Calculated properties

4H-SiC, point defect Sn(C), 4H polytype, hexagonal (h) C site, neutral, 1e20 defects/cm³, averaged over directions / HSE06 (partly with r²SCAN force constants) + T-matrix and Boltzmann transport (remark: the same calculation in r2SCAN missed its lab check; from a small supercell, whose images affect the defect strongly) / lattice thermal conductivity at 300 K (free paths limited by boundaries to 20 nm) 24.3 W/(m K) / lattice thermal conductivity at 300 K (free paths limited by boundaries to 100 nm) 49.5 W/(m K) / lattice thermal conductivity at 300 K (free paths limited by boundaries to 1000 nm) 78.4 W/(m K)